DFT results

Task: estimate the DFT (LDA) result for GeSi<sub>7</sub> (space group Pmm2) (+3% shear strain between [100] and [010]) (remark: doubtful: the gap is so narrow that the bands may be inverted).
Answer: electron effective mass m* 0.26 mₑ

Q: What does DFT (LDA) give for Mo<sub>2</sub>S<sub>3</sub>Se (space group P3m1) (+2.4% uniaxial strain along [1-100]) (remark: doubtful)?
A: The electron effective mass m* is 0.62 mₑ.

Q: What does r2SCAN+rVV10 give for h-BN (space group P63/mmc) (at 1 GPa)?
A: The electron effective mass m* is 0.51 mₑ.

Task: estimate the rSCAN result for Cd<sub>3</sub>ZnPbSeTe<sub>4</sub> (space group C222) (on the lattice of Cd3ZnHgSeTe4).
Answer: electron effective mass m* 0.20 mₑ